Relaxed structures from a DFT study of N at the Σ3 (110) twist grain boundary in bcc W

They can include metastable forms and reference structures, such as a clean host or a free molecule. Learned potentials proposed many of the starting structures, and made any amorphous part.

A periodic cell (1 N and 155 W atoms), relaxed in r2SCAN with the first 24 atoms held:
156
Lattice="7.7624 5.4888 0 -7.7624 5.4888 0 3.8812 0 29.2921" pbc="T T T"
W -5.166 3.671 -0.001
W 2.597 3.671 -0.001
W -2.597 4.562 -0.001
W 5.166 4.562 -0.001
W -5.166 6.416 -0.001
W 2.597 6.415 -0.001
W -2.597 7.307 -0.001
W 5.166 7.307 -0.001
W 2.596 1.818 26.904
W 5.167 3.67 26.904
W 2.596 4.563 26.904
W -2.595 6.415 26.904
W 5.167 6.415 26.904
W 2.596 7.307 26.904
W 5.167 9.159 26.904
W 2.596 10.052 26.904
W 0 2.744 26.976
W 0 5.489 26.976
W 7.762 5.489 26.976
W 0 8.233 26.976
W 3.881 2.744 29.216
W -3.881 5.489 29.216
W 3.881 5.489 29.216
W 3.881 8.233 29.216
W 1.292 1.844 2.208
W 3.882 2.759 2.226
W -1.29 3.675 2.208
W 1.292 4.589 2.209
W -3.881 5.503 2.226
W 3.882 5.504 2.225
W -1.29 6.419 2.209
W 6.472 6.42 2.208
W 1.292 7.332 2.209
W 3.881 8.248 2.226
W -1.29 9.164 2.207
W 1.292 10.078 2.209
W 0.003 2.772 4.444
W -2.583 4.6 4.45
W 0.003 5.515 4.445
W 7.765 5.517 4.444
W -2.582 7.345 4.449
W 5.18 7.345 4.45
W 0.003 8.261 4.444
W 2.588 3.69 4.45
W 5.18 4.6 4.451
W -5.174 6.434 4.451
W 2.589 6.434 4.451
W 2.589 9.178 4.45
W 1.296 1.874 6.69
W 3.885 2.787 6.692
W -1.288 3.698 6.693
W 1.296 4.618 6.69
W -3.876 5.532 6.691
W 3.886 5.531 6.691
W -1.287 6.443 6.691
W 6.474 6.444 6.692
W 1.297 7.362 6.689
W 3.886 8.276 6.691
W -1.288 9.188 6.691
W 1.295 10.106 6.689
W 0.006 2.801 8.939
W 2.591 3.717 8.931
W -2.577 4.63 8.932
W 5.183 4.628 8.93
W 0.004 5.546 8.938
W 7.767 5.544 8.934
W -5.17 6.46 8.929
W 2.591 6.462 8.934
W -2.578 7.371 8.931
W 5.183 7.372 8.935
W 0.003 8.288 8.935
W 2.592 9.206 8.93
W 3.901 2.803 11.142
W 1.3 1.897 11.174
W -1.277 3.736 11.182
W 6.475 3.725 11.172
W 1.291 4.644 11.178
W -3.871 5.558 11.159
W 3.877 5.553 11.165
W -1.277 6.466 11.19
W 6.475 6.471 11.172
W 1.295 7.387 11.172
W 3.889 8.313 11.151
W 1.295 10.129 11.164
W 2.596 1.006 13.379
W 2.607 3.748 13.358
W -2.583 4.651 13.387
W 5.16 4.66 13.393
W 7.763 5.539 13.442
W 2.629 6.596 13.374
W -2.591 7.39 13.396
W 5.175 7.41 13.377
W -0.01 8.292 13.443
W 2.593 9.259 13.388
W -0.007 2.759 13.462
W 0.071 5.529 13.541
N 1.87 5.277 14.699
W 3.873 2.688 15.703
W 3.76 5.446 15.67
W -3.89 5.462 15.693
W -1.248 7.207 15.748
W 3.874 8.21 15.713
W 1.272 0.849 15.752
W 1.262 3.656 15.778
W -1.304 4.49 15.789
W 6.463 4.474 15.758
W 6.464 7.212 15.761
W 1.275 9.076 15.759
W 2.563 7.257 17.931
W 2.571 1.774 17.959
W -0.023 2.68 17.995
W -2.61 3.604 17.972
W 5.156 3.607 17.957
W 2.555 4.53 17.988
W -0.008 5.43 17.973
W 7.744 5.43 17.981
W 5.141 6.344 17.961
W -2.6 6.352 17.965
W 0 8.153 17.954
W 2.571 10.008 17.963
W 3.863 2.704 20.2
W 1.28 3.613 20.217
W -1.306 4.533 20.205
W 6.456 4.526 20.199
W -3.898 5.448 20.194
W 3.868 5.445 20.203
W 1.28 6.366 20.204
W 9.042 6.36 20.21
W -1.312 7.28 20.206
W 6.451 7.272 20.204
W 3.863 8.188 20.196
W 1.279 9.107 20.203
W 2.578 1.797 22.448
W 5.165 3.634 22.45
W -0.01 5.461 22.449
W -2.596 6.375 22.445
W 5.166 6.378 22.447
W 2.576 7.287 22.443
W 5.165 9.122 22.445
W 2.578 10.031 22.447
W -0.012 2.717 22.455
W 2.577 4.544 22.451
W 7.753 5.46 22.451
W -0.01 8.205 22.454
W 3.877 2.727 24.674
W 1.285 3.644 24.691
W -1.298 4.559 24.691
W 6.466 4.559 24.692
W -3.886 5.473 24.674
W 3.876 5.474 24.676
W 1.284 6.389 24.692
W 9.047 6.387 24.692
W -1.295 7.302 24.689
W 6.465 7.303 24.69
W 3.876 8.217 24.675
W 1.286 9.132 24.69

A slab (1 N and 156 W atoms), relaxed in r2SCAN with the first 24 atoms held:
157
Lattice="7.7624 5.4888 0 -7.7624 5.4888 0 0 0 39.82" pbc="T T F"
W -2.598 3.663 17.594
W 5.164 3.663 17.594
W -5.17 4.555 17.593
W 2.593 4.555 17.593
W -2.598 6.408 17.594
W 5.164 6.408 17.594
W -5.17 7.3 17.593
W 2.593 7.3 17.593
W -0.002 2.742 17.668
W -0.002 5.487 17.668
W 7.76 5.487 17.668
W -0.002 8.232 17.668
W -3.881 2.756 19.908
W 3.881 2.756 19.908
W -3.881 5.501 19.908
W 3.881 5.501 19.908
W -1.286 0.94 19.982
W 1.285 1.84 19.981
W -1.286 3.684 19.982
W -6.478 4.585 19.981
W 1.285 4.584 19.981
W -1.286 6.429 19.982
W 1.285 7.329 19.981
W -1.286 9.174 19.982
W -1.3 1.82 6.49
W 1.289 3.652 6.49
W -1.3 4.565 6.49
W -3.887 5.481 6.489
W 3.876 5.481 6.489
W -6.474 6.396 6.49
W 1.289 6.396 6.49
W -1.3 7.309 6.49
W -3.887 8.225 6.489
W 3.876 8.225 6.489
W 1.289 9.141 6.49
W -1.3 10.054 6.49
W -0.005 2.736 8.649
W -2.593 3.651 8.648
W -5.18 4.566 8.649
W 2.582 4.566 8.648
W -0.005 5.481 8.649
W -2.593 6.396 8.648
W 5.17 6.396 8.648
W -5.18 7.31 8.649
W 2.582 7.31 8.649
W -0.005 8.225 8.649
W -2.593 9.14 8.648
W -0.005 10.97 8.649
W -1.298 1.823 10.899
W 1.288 3.65 10.899
W -1.298 4.568 10.899
W -3.886 5.481 10.9
W 3.876 5.481 10.9
W -6.475 6.394 10.899
W 1.288 6.394 10.899
W -1.298 7.312 10.899
W -3.886 8.225 10.9
W 3.876 8.225 10.9
W 1.288 9.139 10.899
W -1.298 10.057 10.899
W -0.004 2.737 13.146
W -2.59 3.655 13.14
W -5.181 4.564 13.14
W 2.581 4.564 13.14
W -0.004 5.481 13.146
W -2.59 6.399 13.14
W 5.172 6.399 13.14
W -5.181 7.308 13.14
W 2.581 7.308 13.14
W -0.004 8.226 13.146
W -2.59 9.143 13.14
W -0.004 10.97 13.146
W -1.294 1.823 15.384
W 1.287 3.653 15.384
W -1.294 4.567 15.384
W -3.885 5.482 15.369
W 3.878 5.482 15.368
W -6.476 6.397 15.384
W 1.287 6.397 15.384
W -1.294 7.312 15.384
W -3.885 8.226 15.368
W 3.878 8.226 15.368
W 1.287 9.142 15.384
W -1.294 10.056 15.384
W -0.002 0.017 22.208
W -2.593 1.844 22.193
W -0.002 2.762 22.207
W -5.174 3.676 22.192
W 2.589 3.676 22.193
W -2.593 4.589 22.191
W 5.17 4.588 22.192
W -0.002 5.506 22.209
W -5.174 6.421 22.191
W 2.589 6.42 22.191
W -2.592 7.333 22.192
W -0.002 8.25 22.207
W -1.298 0.933 24.431
W 1.292 1.843 24.433
W -3.884 2.76 24.425
W 3.878 2.76 24.424
W -1.298 3.677 24.432
W -6.47 4.588 24.431
W 1.293 4.589 24.433
W -3.884 5.505 24.425
W 3.878 5.505 24.427
W -1.298 6.421 24.432
W 1.293 7.332 24.434
W -1.298 9.166 24.431
W -0.006 0.015 26.676
W -2.592 1.848 26.673
W -0.004 2.761 26.673
W -5.177 3.675 26.672
W 2.583 3.674 26.673
W -2.592 4.589 26.673
W 5.168 4.592 26.67
W -0.003 5.503 26.674
W -5.177 6.419 26.67
W 2.585 6.419 26.672
W -2.592 7.335 26.673
W -0.002 8.249 26.672
W -1.296 0.934 28.909
W 1.289 1.847 28.914
W -3.888 2.756 28.915
W 3.875 2.757 28.908
W -1.299 3.674 28.916
W -6.471 4.593 28.909
W 1.29 4.592 28.916
W -3.886 5.502 28.914
W 3.88 5.503 28.907
W -1.299 6.417 28.908
W 1.286 7.336 28.909
W -1.299 9.163 28.917
W 5.185 4.584 31.14
W -0.014 8.261 31.139
W -0.002 0.022 31.163
W -2.593 1.836 31.171
W -0.001 2.764 31.161
W -5.189 3.671 31.169
W 2.59 3.68 31.17
W -2.593 4.586 31.156
W -0.004 5.512 31.172
W -5.182 6.419 31.158
W 2.585 6.421 31.159
W -2.595 7.329 31.162
W -1.301 0.932 33.326
W 1.294 1.856 33.327
W -3.843 2.827 33.331
W 3.88 2.758 33.302
W -1.298 3.67 33.33
W -6.469 4.594 33.329
W -3.901 5.483 33.326
W -1.303 6.425 33.298
W -1.29 9.173 33.305
W 1.256 4.546 33.372
W 3.863 5.5 33.391
W 1.296 7.325 33.388
N 2.313 6.037 34.474

A slab (1 N and 156 W atoms), relaxed in r2SCAN with the first 24 atoms held:
157
Lattice="7.7624 5.4888 0 -7.7624 5.4888 0 0 0 39.82" pbc="T T F"
W -2.598 3.663 17.594
W 5.164 3.663 17.594
W -5.17 4.555 17.593
W 2.593 4.555 17.593
W -2.598 6.408 17.594
W 5.164 6.408 17.594
W -5.17 7.3 17.593
W 2.593 7.3 17.593
W -0.002 2.742 17.668
W -0.002 5.487 17.668
W 7.76 5.487 17.668
W -0.002 8.232 17.668
W -3.881 2.756 19.908
W 3.881 2.756 19.908
W -3.881 5.501 19.908
W 3.881 5.501 19.908
W -1.286 0.94 19.982
W 1.285 1.84 19.981
W -1.286 3.684 19.982
W -6.478 4.585 19.981
W 1.285 4.584 19.981
W -1.286 6.429 19.982
W 1.285 7.329 19.981
W -1.286 9.174 19.982
N -2.507 6.276 5.343
W 3.863 2.756 6.445
W -1.292 4.558 6.437
W -3.9 5.461 6.437
W -1.279 7.322 6.438
W 1.287 0.91 6.494
W -1.307 1.855 6.483
W 1.29 3.65 6.482
W 6.464 4.574 6.491
W 3.889 5.441 6.484
W 1.296 6.394 6.502
W 3.878 8.217 6.5
W 1.288 9.143 6.517
W -0.008 2.747 8.642
W -2.599 3.659 8.637
W 2.589 4.554 8.643
W -0.007 5.489 8.634
W 7.753 5.491 8.648
W 5.173 6.394 8.648
W -5.176 7.3 8.633
W 2.591 7.299 8.649
W -2.582 9.13 8.636
W -5.197 4.553 8.68
W -2.591 6.396 8.662
W 0.014 8.238 8.68
W 1.286 0.911 10.903
W -1.296 1.825 10.894
W 1.29 3.649 10.891
W -1.296 4.568 10.896
W 6.464 4.571 10.905
W -3.887 5.479 10.906
W 3.879 5.477 10.895
W 1.293 6.388 10.903
W -1.293 7.313 10.906
W -3.883 8.223 10.896
W 3.881 8.22 10.905
W 1.29 9.138 10.898
W -0.003 2.737 13.146
W -2.587 3.653 13.139
W -5.178 4.564 13.142
W 2.583 4.562 13.14
W -0.003 5.479 13.144
W -2.589 6.399 13.14
W 5.174 6.399 13.143
W -5.179 7.309 13.139
W 2.583 7.308 13.137
W -0.005 8.224 13.148
W -2.59 9.143 13.139
W -0.003 10.969 13.143
W -1.293 1.822 15.383
W 1.288 3.652 15.383
W -1.294 4.568 15.384
W -3.884 5.481 15.367
W 3.878 5.481 15.367
W -6.475 6.397 15.384
W 1.288 6.396 15.384
W -1.293 7.312 15.383
W -3.884 8.225 15.368
W 3.879 8.226 15.37
W 1.287 9.141 15.384
W -1.294 10.056 15.386
W 0 0.018 22.207
W -2.59 1.845 22.192
W 0 2.762 22.208
W -5.172 3.677 22.192
W 2.591 3.677 22.192
W -2.59 4.59 22.192
W 5.172 4.59 22.192
W 0 5.506 22.207
W -5.172 6.421 22.192
W 2.591 6.421 22.192
W -2.59 7.334 22.192
W 0 8.251 22.207
W -1.294 0.934 24.432
W 1.296 1.845 24.432
W -3.88 2.762 24.425
W 3.882 2.762 24.425
W -1.294 3.679 24.432
W -6.466 4.59 24.432
W 1.297 4.59 24.432
W -3.88 5.506 24.425
W 3.882 5.506 24.425
W -1.294 6.423 24.432
W 1.296 7.334 24.432
W -1.294 9.168 24.432
W 0.002 0.018 26.673
W -2.587 1.849 26.672
W 0.002 2.763 26.673
W -5.172 3.676 26.671
W 2.591 3.676 26.671
W -2.587 4.593 26.672
W 5.176 4.593 26.672
W 0.002 5.507 26.673
W -5.172 6.421 26.671
W 2.591 6.421 26.671
W -2.587 7.338 26.672
W 0.002 8.251 26.673
W -1.291 0.933 28.912
W 1.297 1.848 28.912
W -3.878 2.763 28.911
W 3.884 2.763 28.911
W -1.291 3.678 28.912
W -6.466 4.593 28.912
W 1.297 4.593 28.912
W -3.878 5.507 28.911
W 3.884 5.507 28.911
W -1.291 6.422 28.912
W 1.297 7.337 28.912
W -1.291 9.166 28.912
W 0.003 0.019 31.16
W -2.584 1.848 31.16
W 0.003 2.763 31.161
W -5.172 3.678 31.16
W 2.591 3.678 31.16
W -2.584 4.593 31.16
W 5.178 4.593 31.16
W 0.003 5.507 31.16
W -5.172 6.423 31.16
W 2.591 6.423 31.16
W -2.584 7.337 31.16
W 0.003 8.252 31.16
W -1.291 0.934 33.321
W 1.298 1.848 33.321
W -3.878 2.763 33.321
W 3.885 2.763 33.321
W -1.291 3.678 33.321
W -6.465 4.592 33.321
W 1.298 4.592 33.321
W -3.878 5.508 33.321
W 3.885 5.508 33.321
W -1.291 6.423 33.321
W 1.298 7.336 33.321
W -1.291 9.167 33.321
